DFT results

* borosilicate glass with a 4:15 molar ratio of boron to silicon (model composition Si30B8O72), one H2O molecule: r²SCAN on r²SCAN+rVV10 geometries (remark: not checked against measurements; the glass is a bond-switching model) solution energy at the lowest site (from the free gas, negative if bound, median over 5 cells) -0.41 eV